Computed values

Sn3Pb3Si4Ge2 in Cm, No. 8 / HSE / formation energy: 0.2 eV per atom
Ba3Sr3SSe3Te2 in Cm, No. 8 / GGA-PBEsol / longitudinal speed of sound in a polycrystal: 3.817 km/s / transverse speed of sound in a polycrystal: 2.194 km/s / elastic Debye temperature: 224.2 K
PdSb2 in Pnnm, +2.4% uniaxial strain along [010], other dimensions held / r²SCAN / mean distance to the nearest neighbour: 2.703 Å / shortest distance from Sb to its first shell of neighbours: 2.703 Å / longest distance from Sb to its first shell of neighbours: 2.895 Å
wurtzite GaP in P63mc, No. 186 / rSCAN / energy relative to the zinc blende structure: 9.71 meV/atom
Zr3CN in R32, No. 155 / GGA-PBEsol / elastic constant C33: 351.7 GPa / elastic constant C44: 106.4 GPa / Poisson's ratio (Hill average): 0.285 / longitudinal speed of sound in a polycrystal: 6.949 km/s / transverse speed of sound in a polycrystal: 3.811 km/s / elastic Debye temperature: 518.0 K
Al3PAsSb in C222, No. 21, uniaxially strained by -1% along [010] / GGA-PBEsol / volume: 24 Å³ per atom
intermetallic TaNb2Ag6In3 in Cmmm, No. 65 / PET-OMAD-S (machine-learned potential) (remark: doubtful: the cell isn't fully relaxed) / bulk modulus: 115 GPa
ordered GeS1.5Te0.5 in P3m1, No. 156 / rVV10 / bulk modulus: 39 GPa
WMoSe4 in Cm, at 4 GPa / HSE06+D3 / longest distance from W to its first shell of neighbours: 2.500 Å / change in volume: -7.701 %
2H-WTe2, uniaxially strained by -0.8% along [0001] / LDA / lowest optical phonon at the zone centre (negative if imaginary): 27.36 cm⁻¹
intermetallic Co7Al in Fm-3m, No. 225, +1.5% [001] uniaxial strain, lateral dimensions fixed / PBEsol+SOC / density of states within about 0.2 eV of the Fermi level: 1.410 states/eV per atom / largest spin moment on one atom: 1.616 μB / largest orbital moment on one atom, in size: 0.082 μB
ordered Hf0.25Zr0.25Ti0.5N in Cmmm, No. 65 / PET-OMAD-S (machine-learned potential) / bulk modulus: 265 GPa
HfZrSnS6 in P312 / rVV10 / bulk modulus: 36 GPa
Cu2InSbO6 in R3, No. 146 / PBEsol+SOC / largest spin moment on one atom: 0.651 μB / largest orbital moment on one atom, in size: 0.077 μB
cesium sodium cadmium telluride (CsNaCdTe2) in I-4m2, No. 119 / PET-OMat-S (machine-learned potential) / lowest optical phonon at the zone centre (negative if imaginary): 36.44 cm⁻¹
CuSiSO2 in Pmc21, No. 26, at 4 GPa / PBEsol+D3 / theoretical band gap: 0.0 eV
Zn2Y2Cu2As3P in Cm, +2% biaxial strain in the (001) plane, other dimensions held / r²SCAN / lowest optical phonon at the zone centre (negative if imaginary): 62.16 cm⁻¹
SrMgZnAl2 in Imm2 / GGA-PBEsol / formation energy: -0.2 eV per atom
YNiHgGe2 in I-4m2, +2.25% biaxial strain in the (001) plane / r²SCAN+rVV10 / density of states within about 0.2 eV of the Fermi level: 0.265 states/eV per atom / energy relative to the unstrained cell: 7.569 meV/atom / mean in-plane stress, positive in tension: 2.754 GPa
CsKYInCl6 in R3 / r²SCAN+D3(BJ) (remark: doubtful) / hole mass (harmonic mean over directions): 1.144 m_e
zirconium vanadium iodide (ZrVI6) in P-31m, No. 162 / LDA (remark: not the ground state) / volume: 34 Å³ per atom
potassium iridium sulfide (KIrS2) in R3m, No. 160 / LDA / electron effective mass: 0.40 electron masses
intermetallic RhZn2Ga in P4/mmm, No. 123, at the lattice parameters of RhCu2Ga / GGA-PBEsol / theoretical band gap: 0.0 eV
intermetallic CdRuPdIn in F-43m, No. 216 / AM05 / volume: 16 Å³ per atom
intermetallic HfPd6Zn in P4/mmm, No. 123, (001) in-plane biaxial strain of +0.75% / SevenNet-0 (machine-learned potential) / lowest optical phonon at the zone centre (negative if imaginary): 76.34 cm⁻¹
InGaPSb in Pmm2, +3% uniaxial strain along [100] / GGA-PBEsol / volume: 27 Å³ per atom
HfNi2B2 in I4/mmm / rVV10 / density of states within about 0.2 eV of the Fermi level: 0.552 states/eV per atom
α-V2O5, uniaxially strained by +3% along [010] / GGA-PBEsol / lowest optical phonon at the zone centre (negative if imaginary): 66.47 cm⁻¹
cesium lead fluoride (Cs2PbF6) in P-3m1, No. 164, at 6 GPa / GGA-PBEsol / volume: 17 Å³ per atom
ordered CaZn0.5Cd1.5GaAl in C2, No. 5 / r²SCAN / density of states within about 0.4 eV of the Fermi level: 0.329 states/eV per atom / highest zone-centre vibration of the computed cell: 262.8 cm⁻¹ / energy of mixing from CaZn2GaAl and CaCd2GaAl in the Imm2 structure: 5.887 meV/atom
LaCN2I in P21/m / LDA / theoretical smallest direct gap: 2.091 eV
CaBi2O4 in R-3m, on the lattice of SrBi2O4 / r²SCAN / theoretical smallest direct gap: 2.879 eV